DFT results

With PBEsol, we obtain for Li2Ba7Sn2P12O40 (P-1) a static ε_r of 10.0.
With B3LYP, we obtain for In2AlGaP2As2 (Cmm2) (remark: doubtful: it includes the strain energy of another functional's geometry) an energy relative to the ordered P2 structure of 0.807 meV per atom.
Calculations on SrGe2I6 (C2/m) with mBEEF yield a calculated band gap of 2.60 eV.
With r²SCAN, we obtain for PbTi2LiO6 (No. 15) an electronic density of states near the Fermi level (within about 0.4 eV) of 0.172 states/eV per atom.
With PBEsol, we obtain for Co5Y2P2 (No. 123) a Debye temperature derived from elastic moduli of 476.7 K.
Calculations on LuLiSn2 (P4/nmm) with WC yield an average volume per atom of 22.4 Å³/atom.
With PET-OMat-S (machine-learned potential), we obtain for AlPdZrLi (No. 129) an energy relative to the ordered F-43m structure of 170.8 meV per atom.
Calculations on A15 SnNb3 ((001) biaxial strain, ε = +1%) with MACE-MPA-0 (machine-learned potential) yield a total energy per atom referenced to zero strain of 2.972 meV per atom and a direction-averaged in-plane stress σ_ip (positive for tension) of 2.517 GPa.
Calculations on In2Ni3AgZr2 (No. 115) (uniaxial strain ε = +1.5% along [001]) with r²SCAN yield an average volume per atom of 16.4 Å³/atom.
Calculations on Rb2NaZnF6 (I4/mmm) (on the lattice of K2NaZnF6) with r²SCAN yield an electronic density of states near the Fermi level (within about 0.2 eV) of 0.842 states/eV per atom, a Hill-averaged shear modulus G_H of 28.71 GPa, a Young's modulus E in the Hill approximation of 74.96 GPa, a Poisson's ratio (Voigt–Reuss–Hill average) of 0.306, a longitudinal sound velocity v_l (polycrystalline) of 4.822 km/s and a polycrystalline shear wave velocity of 2.551 km/s.
Calculations on Sn4CuCoNi2 (No. 164) (at the lattice parameters of Ni2AuCuSn4) with SCAN+rVV10 yield an electronic density of states near the Fermi level (within about 0.2 eV) of 0.625 states/eV per atom.
Calculations on CS2 (No. 136) with mTASK (remark: doubtful) yield a m_h* (harmonic average over directions) of 1.478 m_0.
With PBEsol, we obtain for ZnFe2Ti (No. 123) (at the lattice parameters of TiFe2Cd) (remark: doubtful) a magnetic moment per atom of 0.65 μ_B/atom.
Calculations on Pb4GeS2Se3 (R-3m) with r²SCAN yield a Hill-averaged shear modulus G_H of 33.07 GPa, a Young's modulus E in the Hill approximation of 82.82 GPa, a second-order elastic constant C11 of 96.29 GPa, a second-order elastic constant C12 of 27.44 GPa and a second-order elastic constant C13 of 42.04 GPa.
Calculations on Al3Te2Se2 (No. 12) ((100) biaxial strain, ε = -0.75%) with WC yield a calculated band gap of 0.00 eV.
Calculations on fergusonite NbGdO4 with HSE06 yield a maximum site-projected spin moment of 6.940 Bohr magnetons.
Calculations on Co3MoSi5 (No. 156) with PET-OMat-S (machine-learned potential) yield an average volume per atom of 13.3 Å³/atom.
With SevenNet-0 (machine-learned potential), we obtain for Al5Cu2AgNi2 (No. 12) ((010) biaxial strain, ε = +2.4%) a total energy per atom referenced to zero strain of 7.182 meV per atom and a direction-averaged in-plane stress σ_ip (positive for tension) of 3.209 GPa.
Calculations on C7H4Br2Se (No. 11) with HSE06+D3(BJ) yield a calculated band gap of 1.74 eV.
With PBEsol, we obtain for Co5Fe2 (C2/m) a calculated band gap of 0.00 eV.
With ωB97X, we obtain for C4H12F4O2Se2Sn2 (P-1) a calculated band gap of 9.26 eV.
With r²SCAN, we obtain for KCN5O2 (No. 9) (remark: doubtful) a m_h* (harmonic average over directions) of 3.695 m_0.
Calculations on Ti5Al11 (P4mm) (+2.4% uniaxial strain along [110]) with PBEsol yield an electronic density of states near the Fermi level (within about 0.4 eV) of 0.488 states/eV per atom, a total energy per atom referenced to zero strain of 5.390 meV per atom and a σ (uniaxial, tension positive) of 4.671 GPa.
Calculations on MoCr4Ta5 (No. 123) with r²SCAN yield an electronic density of states near the Fermi level (within about 0.2 eV) of 0.948 states/eV per atom, a Hill-averaged shear modulus G_H of 57.67 GPa, a Young's modulus E in the Hill approximation of 159.8 GPa, a second-order elastic constant C11 of 363.1 GPa, a second-order elastic constant C12 of 162.9 GPa and a second-order elastic constant C13 of 166.0 GPa.
With r²SCAN, we obtain for ZrNi2Sn (P63/mmc) (on the lattice of ZrNi2Ge) an electronic density of states near the Fermi level (within about 0.2 eV) of 0.694 states/eV per atom.
With r²SCAN, we obtain for Ni4Ta3 (No. 139) an average volume per atom of 13.7 Å³/atom.
Calculations on WTi5 (No. 38) with PBEsol yield an electronic density of states near the Fermi level (within about 0.2 eV) of 1.461 states/eV per atom.
With HSE06, we obtain for LuZrSbO6 (P312) (remark: doubtful: it includes the strain energy of another functional's geometry) a formation energy from the elements of -2.79 eV/atom.
With HSE12s, we obtain for VSiC2 (P3m1) (+0.5% uniaxial strain along [11-20]) a calculated band gap of 0.00 eV.
Calculations on Sn3Co12Cr (No. 123) with SevenNet-l3i5 (machine-learned potential) yield a B_0 of 155 GPa.
Calculations on SnZr2B (No. 166) with MACE-MPA-0 (machine-learned potential) yield a softest optical mode frequency at q = 0 (negative if unstable) of 64.04 cm^-1.
Calculations on ZnYPTe (No. 166) with HSE06+D3 yield a calculated lowest direct bandgap of 0.731 eV.